Calculated properties

compound  space group  theory  calculated energy band gap [eV]
tetragonal LiSc₃Te₄  No. 139  DFT (r2SCAN)  0.0